Relaxed structures from a DFT study of these cases:
- W on Ga's site with added H near the interface of amorphous Al2O3 on β-Ga2O3(-201)
- W on Ga's site near the interface of amorphous Al2O3 on β-Ga2O3(-201)

They can include metastable forms and reference structures, such as a clean host or a free molecule. Learned potentials proposed many of the starting structures, and made any amorphous part.

A periodic cell (Al48Ga59O162W, charge +2, net moment 1 μB), relaxed in HSE06:
270
Lattice="10.5862 0 0 0.3246 10.5813 0 0 0 25.3893" pbc="T T T"
Al 0.459 9.936 0.025
Ga 5.971 8.684 0.118
Ga 3.676 6.657 0.213
Ga 7.833 0.145 0.421
Ga 9.877 2.253 0.351
Ga 1.686 4.234 0.44
O 3.372 4.856 0.82
O 5.444 6.945 0.777
O 7.603 9.079 1.032
O 0.986 2.67 1.085
O 0.397 5.514 1.071
O 4.764 9.951 1.105
O 9.592 0.467 1.177
O 3.885 1.908 1.239
O 6.211 4.013 1.156
O 8.393 6.133 1.166
O 6.652 1.431 1.263
O 2.615 7.686 1.292
O 10.488 8.491 1.314
O 1.847 10.426 1.319
O 8.827 3.381 1.424
Ga 6.457 5.887 2.002
Ga 4.341 3.761 2.074
Ga 3.217 9.275 2.15
Ga 2.079 1.6 2.226
Ga 1.039 7.185 2.235
Ga 8.693 8.025 2.175
Ga 5.073 0.792 2.404
Ga 7.274 2.9 2.468
Ga 9.385 4.945 2.469
Ga 10.847 10.108 2.621
O 4.941 5.31 3.116
O 7.121 7.36 3.145
O 2.768 3.209 3.162
O 3.321 0.384 3.295
O 5.511 2.523 3.332
O 9.899 6.713 3.259
O 7.675 4.634 3.359
O 2.07 6.036 3.441
O 4.283 8.193 3.428
O 1.487 8.829 3.406
O 0.628 1.075 3.486
O 9.26 9.448 3.45
O 6.45 10.261 3.518
O 8.32 1.774 3.612
O 10.521 3.938 3.585
Ga 3.787 6.496 3.934
Ga 5.99 8.535 3.991
Ga 7.796 0.103 4.135
Ga 10.01 2.266 4.129
Ga 1.663 4.357 4.055
Ga 3.211 0.508 5.14
Ga 9.773 6.875 5.117
Ga 5.398 2.637 5.179
Ga 7.582 4.759 5.195
Ga 1.395 8.947 5.232
O 4.899 0.961 5.735
O 9.275 5.213 5.748
O 7.081 3.087 5.772
O 0.856 7.283 5.761
O 3.07 9.432 5.77
O 1.516 4.481 5.936
O 3.682 6.595 5.865
O 5.876 8.697 5.891
O 7.701 0.252 5.987
O 2.091 1.696 5.983
O 9.893 2.386 5.991
O 4.255 3.821 5.968
O 6.437 5.943 5.964
O 8.633 8.042 5.957
O 10.817 10.152 5.995
Ga 4.874 5.375 6.923
Ga 1.92 6.226 6.939
Ga 7.069 7.487 6.933
Ga 4.116 8.335 6.92
Ga 0.517 1.13 6.96
Ga 8.129 2.018 6.992
Ga 2.699 3.24 6.955
Ga 10.317 4.138 6.969
Ga 9.243 9.587 6.958
Ga 6.273 10.47 6.95
O 9.33 0.779 7.998
O 6.572 1.43 8.007
O 0.941 2.903 7.994
O 8.765 3.559 8.018
O 3.124 5.02 7.99
O 0.376 5.654 8.023
O 5.288 7.116 7.974
O 2.545 7.764 7.976
O 7.469 9.226 7.981
O 4.738 9.871 7.979
O 1.544 0.077 8.232
O 3.728 2.197 8.242
O 5.9 4.329 8.242
O 8.087 6.435 8.228
O 10.266 8.539 8.228
Ga 3.258 0.491 8.71
Ga 9.788 6.855 8.744
Ga 1.386 8.966 8.721
Ga 5.43 2.635 8.751
Ga 7.606 4.755 8.754
Ga 9.206 0.914 9.838
Ga 0.815 3.03 9.834
Ga 3.026 5.125 9.827
Ga 5.201 7.244 9.82
Ga 7.36 9.369 9.827
O 0.312 1.359 10.419
O 2.507 3.464 10.434
O 6.876 7.696 10.429
O 9.037 9.823 10.421
O 4.697 5.586 10.459
O 3.14 0.593 10.599
O 5.31 2.777 10.647
O 7.535 4.887 10.648
O 9.702 6.998 10.639
O 1.259 9.07 10.609
O 6.202 10.567 10.62
O 8.061 2.11 10.652
O 10.282 4.22 10.686
O 4.037 8.394 10.661
O 1.934 6.246 10.833
Ga 3.553 2.299 11.542
Ga 1.352 0.256 11.601
Ga 6.505 1.515 11.641
Ga 5.823 4.518 11.594
Ga 2.445 7.919 11.634
Ga 10.085 8.746 11.637
Ga 4.672 9.954 11.613
Ga 8.71 3.638 11.653
Ga 0.238 5.787 11.67
Ga 7.929 6.647 11.678
O 2.02 1.78 12.608
O 4.108 4.003 12.608
O 10.718 10.27 12.624
O 4.734 1.201 12.698
O 6.923 3.318 12.732
O 6.37 6.05 12.674
O 8.556 8.174 12.665
O 2.881 9.586 12.662
O 9.166 5.423 12.767
O 0.724 7.506 12.8
O 5.731 8.935 12.843
O 7.527 0.454 12.851
O 9.716 2.552 12.855
O 1.315 4.587 12.93
O 3.567 6.871 13.023
Ga 9.221 0.869 13.367
Ga 0.815 2.843 13.44
W 2.977 5.176 13.429
Ga 7.416 9.364 13.439
Ga 5.331 7.298 13.493
Al 2.787 9.745 14.441
Al 4.663 1.219 14.51
Al 6.888 3.397 14.542
Al 9.138 5.505 14.597
Al 0.543 7.671 14.624
O 4.446 10.166 14.922
O 6.283 1.78 14.996
O 1.3 0.286 15.114
O 8.547 3.889 15.063
O 0.2 5.976 15.117
O 9.087 0.992 15.196
O 5.641 4.552 15.218
O 2.882 5.121 15.235
O 2.153 8.249 15.17
O 3.522 2.352 15.336
O 0.758 2.951 15.25
O 8.011 6.683 15.309
O 5.346 7.376 15.324
O 7.263 9.498 15.27
O 9.969 8.773 15.414
Al 1.846 1.716 16.037
Al 6.452 6.1 15.975
Al 7.284 0.698 16.142
Al 9.62 2.739 16.234
Al 4.126 3.857 16.167
Al 5.557 9.074 16.181
Al 10.469 10.373 16.211
Al 1.267 5.189 16.545
Al 8.451 8.312 16.464
O 5.623 0.142 17.049
O 7.956 2.29 17.042
Al 2.319 8.342 16.999
O 0.106 1.397 17.123
O 10.461 4.178 17.225
O 3.939 9.066 17.245
O 8.708 10.222 17.248
O 6.738 8.072 17.345
O 2.692 4.239 17.376
O 6.935 5.239 17.41
O 1.469 6.809 17.351
O 1.031 9.505 17.443
O 2.6 1.053 17.552
O 5.093 3.512 17.698
O 9.298 7.189 17.717
Al 4.083 0.144 17.932
Al 6.981 3.396 18.125
Al 1.064 0.458 18.311
Al 8.205 5.939 18.394
Al 3.8 4.134 18.749
Al 0.312 7.415 18.734
Al 7.785 0.513 18.865
Al 10.19 4.091 18.969
O 8.446 4.245 19.005
Al 6.612 8.258 19.136
O 6.624 1.896 19.164
O 10.685 5.738 19.571
O 2.09 7.908 19.601
O 4.359 0.447 19.668
O 4.154 5.58 19.663
O 7.467 6.798 19.738
O 4.904 8.351 19.705
O 7.541 9.613 19.717
O 9.147 0.677 19.9
O 0.46 2.857 19.861
O 10.293 8.587 19.933
O 1.165 0.169 19.968
O 3.454 2.939 19.986
Al 3.591 7.19 20.133
Al 5.206 2.063 20.282
Al 1.925 3.061 20.84
Al 4.408 9.719 20.807
Al 10.523 1.261 20.931
O 5.786 3.717 20.948
Al 1.224 9.103 20.863
Al 9.054 9.592 20.897
Al 5.015 5.3 21.347
Al 0.311 5.814 21.329
Al 7.975 6.487 21.419
O 1.649 4.652 21.676
O 9.229 5.226 21.841
O 4.085 6.863 21.803
O 2.909 9.412 21.764
O 8.644 8.02 21.932
O 10.595 10.229 21.93
O 5.4 1.469 21.969
O 1.559 1.814 21.965
O 0.905 7.319 21.999
O 6.394 6.232 22.085
O 5.54 9.315 22.083
O 9.488 2.199 22.244
O 8.141 10.537 22.326
Al 6.156 0.063 22.754
Al 5.595 3.127 22.76
O 4.274 4.396 22.755
Al 5.478 7.644 22.832
Al 8.88 3.721 22.911
Al 9.253 0.643 23.229
Al 2.639 4.752 23.175
O 7.18 3.686 23.482
Al 3.1 9.403 23.56
Al 1.729 1.713 23.689
Al 0.977 7.368 23.736
Al 8.623 8.29 23.681
O 6.914 7.966 23.988
O 3.047 0.525 24.101
O 2.049 3.402 24.152
O 2.191 6.128 24.213
O 9.864 7.037 24.238
O 4.263 8.153 24.187
O 1.523 8.947 24.264
O 0.23 1.023 24.366
O 5.261 2.41 24.404
O 9.737 4.143 24.416
O 9.409 9.724 24.409
O 6.189 10.494 24.503
O 8.257 1.669 24.683
Al 4.482 0.966 25.142
Al 6.809 2.868 25.139
Al 9.582 5.655 25.297

A periodic cell (Al48Ga59O162W, charge +1, net moment 2 μB), relaxed in HSE06:
270
Lattice="10.5862 0 0 0.3246 10.5813 0 0 0 25.3893" pbc="T T T"
Al 0.458 9.93 0.028
Ga 5.969 8.681 0.119
Ga 3.674 6.655 0.217
Ga 7.832 0.141 0.424
Ga 9.874 2.249 0.352
Ga 1.685 4.232 0.44
O 3.371 4.853 0.817
O 5.445 6.942 0.776
O 7.604 9.075 1.03
O 0.984 2.666 1.08
O 0.395 5.511 1.07
O 4.762 9.95 1.105
O 9.591 0.464 1.177
O 3.882 1.905 1.24
O 6.207 4.012 1.157
O 8.391 6.13 1.167
O 6.651 1.43 1.262
O 2.613 7.687 1.292
O 10.488 8.489 1.314
O 1.845 10.424 1.319
O 8.821 3.381 1.42
Ga 6.455 5.886 2.008
Ga 4.34 3.761 2.077
Ga 2.076 1.599 2.228
Ga 1.039 7.186 2.243
Ga 8.691 8.024 2.18
Ga 3.215 9.275 2.158
Ga 5.069 0.792 2.412
Ga 7.271 2.9 2.474
Ga 9.382 4.945 2.474
Ga 10.845 10.108 2.624
O 4.938 5.312 3.115
O 7.118 7.361 3.145
O 2.763 3.212 3.156
O 3.318 0.385 3.296
O 5.508 2.524 3.332
O 9.898 6.714 3.26
O 7.671 4.635 3.359
O 2.074 6.033 3.434
O 4.287 8.189 3.421
O 1.487 8.831 3.408
O 9.257 9.45 3.448
O 0.624 1.077 3.481
O 6.454 10.257 3.512
O 8.322 1.77 3.604
O 10.523 3.933 3.576
Ga 3.787 6.496 3.945
Ga 5.989 8.536 4.002
Ga 7.795 0.102 4.145
Ga 10.008 2.266 4.137
Ga 1.662 4.358 4.061
Ga 3.209 0.516 5.148
Ga 9.771 6.879 5.127
Ga 5.394 2.644 5.186
Ga 7.577 4.765 5.202
Ga 1.395 8.952 5.242
O 4.905 0.96 5.719
O 9.277 5.211 5.734
O 0.861 7.281 5.748
O 7.084 3.086 5.758
O 3.076 9.434 5.756
O 1.513 4.486 5.933
O 3.684 6.602 5.863
O 5.878 8.702 5.893
O 7.702 0.254 5.99
O 2.084 1.708 5.972
O 9.886 2.388 5.992
O 4.249 3.834 5.955
O 6.434 5.953 5.961
O 8.63 8.048 5.956
O 10.814 10.159 5.994
Ga 4.87 5.383 6.934
Ga 1.918 6.233 6.947
Ga 7.07 7.49 6.949
Ga 4.116 8.347 6.929
Ga 0.516 1.137 6.971
Ga 8.126 2.026 7.001
Ga 2.696 3.25 6.962
Ga 10.309 4.144 6.976
Ga 9.245 9.589 6.974
Ga 6.272 10.479 6.96
O 9.329 0.781 8.001
O 6.566 1.443 7.995
O 0.932 2.906 7.988
O 8.752 3.572 8.01
O 3.124 5.032 7.986
O 0.369 5.662 8.008
O 5.291 7.126 7.977
O 2.541 7.781 7.958
O 7.471 9.23 7.986
O 4.732 9.89 7.969
O 1.552 0.077 8.221
O 3.738 2.197 8.212
O 5.903 4.332 8.23
O 8.097 6.433 8.227
O 10.275 8.531 8.226
Ga 3.257 0.506 8.731
Ga 1.389 8.972 8.739
Ga 5.426 2.644 8.763
Ga 7.598 4.762 8.78
Ga 9.794 6.852 8.777
Ga 9.214 0.914 9.85
Ga 0.808 3.047 9.838
Ga 3.01 5.148 9.841
Ga 5.2 7.256 9.833
Ga 7.368 9.368 9.841
O 0.319 1.368 10.409
O 2.509 3.47 10.388
O 6.883 7.693 10.429
O 9.051 9.818 10.419
O 4.687 5.6 10.46
O 5.892 0.002 10.604
O 3.143 0.633 10.603
O 8.072 2.118 10.646
O 5.326 2.773 10.636
O 4.046 8.447 10.625
O 1.266 9.096 10.613
O 10.264 4.242 10.658
O 7.512 4.891 10.661
O 1.897 6.325 10.73
O 9.702 6.992 10.656
Ga 1.357 0.284 11.617
Ga 6.51 1.529 11.636
Ga 3.54 2.36 11.59
Ga 5.771 4.512 11.644
Ga 2.467 7.932 11.619
Ga 4.674 10 11.61
Ga 8.707 3.656 11.654
Ga 0.288 5.776 11.693
Ga 7.933 6.637 11.69
Ga 10.098 8.742 11.653
O 2.007 1.799 12.623
O 4.123 3.924 12.596
O 10.717 10.288 12.623
O 4.744 1.18 12.7
O 6.935 3.312 12.737
O 6.356 6.062 12.684
O 8.554 8.179 12.665
O 2.882 9.623 12.655
O 7.548 0.477 12.847
O 1.376 4.636 12.848
O 9.158 5.42 12.773
O 0.71 7.529 12.792
O 5.749 8.974 12.823
O 9.736 2.59 12.851
O 3.547 6.985 12.974
Ga 9.245 0.91 13.359
Ga 0.845 2.963 13.403
Ga 5.307 7.343 13.447
Ga 7.43 9.387 13.427
W 3.098 5.236 13.531
Al 2.785 9.73 14.432
Al 4.661 1.21 14.507
Al 6.877 3.388 14.538
Al 9.14 5.493 14.598
Al 0.545 7.649 14.61
O 4.442 10.154 14.927
O 6.281 1.77 15.002
O 1.293 0.251 15.135
O 8.534 3.88 15.072
O 0.197 5.966 15.12
O 9.091 0.989 15.193
O 0.751 2.931 15.231
O 5.624 4.541 15.212
O 2.154 8.231 15.165
O 8.014 6.675 15.312
O 5.349 7.377 15.294
O 7.268 9.498 15.262
O 3.522 2.327 15.356
O 2.872 5.075 15.37
O 9.976 8.76 15.408
Al 6.442 6.085 15.942
Al 1.841 1.705 16.025
Al 7.293 0.684 16.13
Al 9.627 2.727 16.217
Al 4.085 3.848 16.194
Al 5.558 9.063 16.166
Al 10.49 10.36 16.187
Al 8.454 8.301 16.447
Al 1.301 5.154 16.536
Al 2.322 8.319 16.982
O 5.627 0.126 17.053
O 0.112 1.381 17.121
O 7.96 2.269 17.053
O 10.457 4.166 17.213
O 3.941 9.043 17.246
O 8.71 10.21 17.243
O 6.737 8.066 17.336
O 6.928 5.234 17.392
O 1.482 6.788 17.361
O 1.031 9.474 17.449
O 2.6 1.027 17.548
O 2.645 4.158 17.467
O 5.089 3.511 17.713
O 9.298 7.185 17.713
Al 4.083 0.126 17.924
Al 6.979 3.39 18.114
Al 1.069 0.434 18.299
Al 8.197 5.935 18.373
Al 0.313 7.408 18.72
Al 7.784 0.511 18.844
Al 3.798 4.109 18.778
Al 10.191 4.087 18.952
O 8.443 4.245 18.995
Al 6.612 8.254 19.121
O 6.622 1.893 19.168
O 10.684 5.732 19.568
O 2.092 7.899 19.62
O 4.362 0.432 19.666
O 4.156 5.562 19.682
O 7.465 6.79 19.727
O 4.907 8.335 19.709
O 7.538 9.609 19.71
O 9.135 0.67 19.901
O 0.449 2.857 19.87
O 10.294 8.578 19.93
O 1.157 0.165 19.963
O 3.466 2.918 20.025
Al 3.593 7.176 20.137
Al 5.21 2.05 20.287
Al 1.918 3.051 20.842
Al 4.407 9.705 20.802
Al 10.514 1.256 20.922
Al 1.222 9.097 20.856
Al 9.051 9.588 20.884
O 5.793 3.708 20.964
Al 0.31 5.806 21.322
Al 5.019 5.291 21.355
Al 7.975 6.481 21.405
O 1.65 4.645 21.677
O 9.226 5.22 21.84
O 4.085 6.856 21.812
O 2.908 9.411 21.766
O 8.641 8.014 21.926
O 10.592 10.223 21.927
O 5.402 1.46 21.976
O 1.549 1.806 21.968
O 0.899 7.308 22.003
O 6.398 6.229 22.083
O 5.536 9.309 22.084
O 9.48 2.193 22.245
O 8.139 10.524 22.33
Al 6.154 0.054 22.756
Al 5.596 3.12 22.765
O 4.278 4.394 22.768
Al 5.478 7.638 22.832
Al 8.877 3.717 22.91
Al 9.253 0.634 23.226
Al 2.639 4.749 23.175
O 7.179 3.682 23.491
Al 3.098 9.399 23.559
Al 1.726 1.708 23.69
Al 0.973 7.361 23.737
Al 8.621 8.288 23.674
O 6.913 7.963 23.988
O 3.045 0.52 24.104
O 2.048 3.398 24.152
O 2.188 6.124 24.215
O 9.86 7.033 24.24
O 4.262 8.15 24.189
O 1.522 8.941 24.264
O 0.228 1.017 24.366
O 5.261 2.403 24.408
O 9.736 4.14 24.414
O 9.41 9.718 24.409
O 6.186 10.488 24.505
O 8.255 1.662 24.684
Al 4.481 0.959 25.147
Al 6.808 2.862 25.146
Al 9.579 5.651 25.298

A periodic cell (Al48Ga59O162W, charge +1), relaxed in HSE06:
270
Lattice="10.5862 0 0 0.3246 10.5813 0 0 0 25.3893" pbc="T T T"
Al 0.453 9.926 0.027
Ga 5.966 8.679 0.117
Ga 3.671 6.653 0.215
Ga 7.829 0.138 0.423
Ga 9.871 2.242 0.354
Ga 1.682 4.227 0.444
O 3.37 4.849 0.815
O 5.443 6.938 0.77
O 7.601 9.071 1.027
O 0.984 2.659 1.079
O 0.392 5.507 1.067
O 4.761 9.948 1.105
O 9.588 0.458 1.175
O 3.882 1.902 1.242
O 6.208 4.008 1.157
O 8.39 6.128 1.166
O 6.65 1.427 1.262
O 2.612 7.684 1.291
O 10.488 8.485 1.312
O 1.845 10.42 1.319
O 8.823 3.377 1.419
Ga 6.456 5.883 2.004
Ga 4.341 3.758 2.077
Ga 2.078 1.595 2.229
Ga 1.04 7.183 2.245
Ga 8.692 8.021 2.178
Ga 3.216 9.271 2.159
Ga 5.072 0.788 2.412
Ga 7.274 2.895 2.474
Ga 9.386 4.941 2.472
Ga 10.849 10.103 2.625
O 4.941 5.308 3.111
O 7.12 7.357 3.14
O 2.765 3.208 3.155
O 3.322 0.381 3.298
O 5.512 2.519 3.334
O 9.902 6.708 3.26
O 7.675 4.63 3.359
O 2.078 6.027 3.432
O 4.292 8.184 3.419
O 1.49 8.826 3.409
O 9.259 9.445 3.443
O 0.627 1.073 3.481
O 6.458 10.253 3.512
O 8.327 1.765 3.605
O 10.527 3.927 3.574
Ga 3.791 6.491 3.945
Ga 5.993 8.531 4.001
Ga 7.801 0.097 4.145
Ga 10.014 2.261 4.14
Ga 1.665 4.354 4.062
Ga 9.783 6.868 5.129
Ga 3.22 0.509 5.15
Ga 5.406 2.635 5.188
Ga 7.587 4.756 5.202
Ga 1.408 8.942 5.246
O 4.916 0.952 5.723
O 9.287 5.198 5.732
O 0.874 7.27 5.745
O 7.096 3.076 5.761
O 3.091 9.424 5.752
O 1.523 4.476 5.934
O 3.695 6.593 5.861
O 5.89 8.693 5.892
O 7.717 0.245 5.99
O 2.097 1.698 5.98
O 9.903 2.379 5.995
O 4.261 3.822 5.961
O 6.445 5.945 5.962
O 8.643 8.041 5.955
O 10.826 10.15 5.993
Ga 4.879 5.376 6.935
Ga 7.085 7.481 6.949
Ga 4.127 8.337 6.93
Ga 0.531 1.123 6.977
Ga 8.143 2.013 6.999
Ga 2.707 3.244 6.968
Ga 10.324 4.135 6.978
Ga 1.926 6.227 6.954
Ga 9.263 9.575 6.977
Ga 6.288 10.466 6.958
O 9.347 0.773 8.002
O 6.583 1.429 7.996
O 0.953 2.901 8
O 8.771 3.557 8.012
O 3.135 5.021 7.988
O 0.374 5.652 8.003
O 5.302 7.116 7.978
O 2.554 7.777 7.952
O 7.487 9.221 7.984
O 4.749 9.877 7.971
O 1.564 0.058 8.223
O 3.746 2.187 8.223
O 5.921 4.323 8.226
O 8.117 6.427 8.22
O 10.295 8.521 8.231
Ga 3.268 0.49 8.725
Ga 5.442 2.634 8.748
Ga 7.619 4.756 8.764
Ga 9.812 6.844 8.793
Ga 1.407 8.954 8.767
Ga 3.013 5.161 9.846
Ga 5.209 7.243 9.837
Ga 7.385 9.356 9.839
Ga 9.242 0.909 9.851
Ga 0.844 3.042 9.852
O 0.348 1.363 10.408
O 2.546 3.477 10.42
O 6.894 7.682 10.42
O 9.064 9.817 10.416
O 4.706 5.575 10.452
O 3.161 0.607 10.601
O 5.355 2.754 10.623
O 7.554 4.88 10.646
O 1.856 6.356 10.627
O 4.046 8.41 10.646
O 1.28 9.097 10.634
O 6.231 10.555 10.625
O 8.109 2.108 10.668
O 10.321 4.236 10.701
O 9.699 6.99 10.666
Ga 3.576 2.304 11.547
Ga 1.367 0.281 11.637
Ga 6.538 1.51 11.634
Ga 5.848 4.515 11.589
Ga 2.459 7.876 11.649
Ga 4.68 9.957 11.622
Ga 8.749 3.659 11.67
Ga 0.33 5.805 11.704
Ga 7.946 6.651 11.703
Ga 10.102 8.755 11.666
O 2.028 1.84 12.609
O 4.261 3.847 12.627
O 10.719 10.309 12.626
O 4.755 1.165 12.692
O 6.964 3.314 12.728
O 6.357 6.06 12.663
O 8.545 8.195 12.664
O 2.89 9.613 12.671
O 9.168 5.425 12.782
O 0.686 7.554 12.793
O 5.701 8.911 12.849
O 7.548 0.47 12.869
O 9.785 2.618 12.875
O 1.478 4.781 12.897
O 3.442 6.808 12.931
Ga 9.254 0.938 13.36
Ga 0.908 3.071 13.386
Ga 5.171 7.253 13.421
Ga 7.385 9.367 13.421
W 3.291 4.974 13.673
Al 2.777 9.752 14.44
Al 4.648 1.244 14.492
Al 6.852 3.418 14.521
Al 9.123 5.511 14.602
Al 0.553 7.65 14.609
O 4.426 10.204 14.943
O 6.259 1.807 15.011
O 1.282 0.284 15.121
O 8.498 3.904 15.082
O 10.763 5.976 15.141
O 9.084 1.016 15.196
O 0.753 2.991 15.225
O 5.542 4.577 15.169
O 2.151 8.253 15.171
O 3.501 2.404 15.308
O 7.997 6.7 15.306
O 5.315 7.406 15.274
O 7.253 9.517 15.258
O 2.886 5.162 15.441
O 9.977 8.769 15.405
Al 6.413 6.145 15.939
Al 1.814 1.74 16.012
Al 7.285 0.696 16.119
Al 5.544 9.081 16.145
Al 9.607 2.744 16.209
Al 10.486 10.374 16.177
Al 4.069 3.857 16.252
Al 8.45 8.315 16.434
Al 1.26 5.171 16.551
Al 2.312 8.333 16.985
O 5.628 0.134 17.058
O 0.114 1.41 17.108
O 7.95 2.271 17.063
O 10.424 4.179 17.222
O 3.932 9.058 17.244
O 8.704 10.215 17.232
O 6.717 8.055 17.317
O 6.906 5.232 17.355
O 1.463 6.803 17.369
O 1.032 9.503 17.439
O 2.606 1.057 17.523
O 2.613 4.143 17.487
O 5.07 3.524 17.736
O 9.28 7.191 17.709
Al 4.078 0.137 17.916
Al 6.968 3.391 18.119
Al 1.074 0.46 18.285
Al 8.165 5.944 18.349
Al 0.292 7.41 18.723
Al 7.767 0.516 18.831
Al 3.766 4.112 18.804
Al 10.162 4.097 18.961
O 8.412 4.262 18.994
Al 6.592 8.258 19.107
O 6.606 1.899 19.169
O 10.669 5.738 19.572
O 2.079 7.913 19.619
O 4.346 0.44 19.661
O 4.131 5.569 19.689
O 7.439 6.792 19.712
O 4.892 8.34 19.706
O 7.522 9.61 19.695
O 1.143 0.184 19.949
O 9.113 0.675 19.897
O 0.424 2.868 19.876
O 10.281 8.588 19.923
O 3.444 2.917 20.041
Al 3.576 7.187 20.143
Al 5.196 2.053 20.29
Al 1.211 9.113 20.846
Al 4.397 9.712 20.797
Al 10.493 1.262 20.916
Al 1.893 3.054 20.85
Al 9.034 9.593 20.875
O 5.773 3.713 20.963
Al 0.295 5.81 21.326
Al 5.004 5.297 21.359
Al 7.96 6.482 21.39
O 1.634 4.648 21.682
O 9.21 5.22 21.833
O 4.074 6.864 21.814
O 2.897 9.42 21.76
O 8.63 8.013 21.914
O 10.581 10.228 21.917
O 5.393 1.463 21.976
O 1.529 1.806 21.971
O 0.889 7.311 22.001
O 6.386 6.233 22.077
O 5.526 9.314 22.08
O 9.463 2.193 22.242
O 8.129 10.522 22.327
Al 6.146 0.056 22.755
Al 5.583 3.124 22.767
O 4.268 4.401 22.772
Al 5.471 7.644 22.83
Al 8.865 3.719 22.908
Al 9.244 0.634 23.224
Al 2.628 4.75 23.178
O 7.168 3.681 23.489
Al 3.092 9.401 23.555
Al 1.718 1.708 23.691
Al 0.967 7.363 23.734
Al 8.615 8.287 23.663
O 6.907 7.965 23.982
O 3.038 0.521 24.102
O 2.041 3.398 24.152
O 2.183 6.127 24.216
O 9.853 7.033 24.235
O 4.256 8.155 24.187
O 1.516 8.943 24.26
O 0.22 1.016 24.365
O 5.253 2.402 24.409
O 9.728 4.143 24.408
O 9.405 9.716 24.403
O 6.18 10.488 24.503
O 8.249 1.66 24.683
Al 4.474 0.957 25.147
Al 6.802 2.858 25.145
Al 9.576 5.651 25.295
